Calculated properties

r²SCAN predicts that Ni2ScLi3 (space group P-1, #2) has a ΔEf of -0.19 eV/atom. r²SCAN predicts that KSrBe2B2O6F (space group P63/m, #176) has a ΔEf of -2.96 eV/atom. optB86b-vdW predicts that TiGeSb2S6 (space group P6322, #182) (no spin) has a ΔEf of -0.44 eV/atom. r²SCAN+rVV10 gives NbCuSi (space group P4/nmm) (no spin) a ΔEf of -0.54 eV/atom. r²SCAN predicts that Al4Mn3WSi4 (space group C2/m, #12) has a ΔEf of -0.25 eV/atom. r²SCAN gives Cm6NiAs2 (space group P-62m, #189) a ΔEf of -0.74 eV/atom. r²SCAN predicts that CaB2O4(I) has a ΔEf of -2.91 eV/atom. Measurements on it find a formation enthalpy of -2030.9 kJ/mol (single crystal, 298 K). r²SCAN gives Rh5NiMg2B2 (space group P4/mbm, #127) a ΔEf of -0.49 eV/atom. r²SCAN gives BaMg3O4 (space group Cm) a ΔEf of -2.66 eV/atom. r²SCAN predicts that NbO2 (space group P-421m) (no spin) has a ΔEf of -2.76 eV/atom. As measured, NbO2 (deformed rutile, I41/a) has a formation enthalpy of -187.8 kcal/mol (298.15 K, third-law analysis of data at 1100-1300 K, equilibrium with Nb). r²SCAN predicts that Fe2CoSn (space group Cmcm) has a ΔEf of 0.06 eV/atom. r²SCAN+rVV10 gives Zr3Se5 (space group P-1) a ΔEf of -1.59 eV/atom. r²SCANh gives Be2MgH6 (space group C2/c, #15) a ΔEf of -0.14 eV/atom. r²SCAN gives Sr2GeO3 (space group P21/c) a ΔEf of -2.49 eV/atom. r²SCAN predicts that Zn2LiO2F (space group Cmc21, #36) has a ΔEf of -2.03 eV/atom. r²SCAN+rVV10 gives Sc2Mn2Se5 (space group I4/mmm, #139) a ΔEf of -1.26 eV/atom. r²SCAN+U gives V2NbO6 (space group Pc, #7) a ΔEf of -2.70 eV/atom. r²SCAN+U gives V2LaBaO6 (space group P42/mmc, #131) a ΔEf of -3.09 eV/atom. r²SCAN predicts that D019 WCo3 (space group P63/mmc) has a ΔEf of 0.09 eV/atom. r²SCAN predicts that Mg2RhH5 (space group P4/nmm) has a ΔEf of -0.38 eV/atom. r²SCAN gives TaMo4C (space group P4/mmm) a ΔEf of -0.13 eV/atom. r²SCAN predicts that Sr2CoSe4 (space group Pc) has a ΔEf of -1.43 eV/atom. r²SCAN gives YRuVO6 (space group P-1) a ΔEf of -2.54 eV/atom. r²SCAN+rVV10 predicts that RuHfCu2S5 (space group P21/c, #14) has a ΔEf of -0.84 eV/atom. r²SCAN gives PtCa2GeP4 (space group Cmmm, #65) a ΔEf of -0.63 eV/atom. r²SCAN+U gives MoAsO4 (space group Cc, #9) a ΔEf of -1.66 eV/atom. r²SCANh gives spinel Sn3N4 (space group Fd-3m) a ΔEf of 0.10 eV/atom. DFT-LDA gives CuPd5Ni4 (space group P4/mmm, #123) a ΔEf of 0.01 eV/atom. r²SCAN+rVV10 gives ScCr2As3 (space group R3m) a ΔEf of -0.78 eV/atom. r²SCAN+rVV10 predicts that Sn2Pb2Ca3SrPo6Te2 (space group Fmmm, #69) has a ΔEf of -1.00 eV/atom. r²SCAN+U predicts that CoNi2O3 (space group P63/mmc, #194) has a ΔEf of -1.20 eV/atom. r²SCAN+rVV10 gives GaSiAsO5 (space group Cmcm, #63) a ΔEf of -1.99 eV/atom.